NO (P21/c): theory against experiment

Density
- calculated, rev-vdW-DF2: 1.855 g/cm³
- lab: 1.556 g/cm³ (solid, 78 K)
- lab: 1.58 g/cm³ (solid, corrected to 0 K)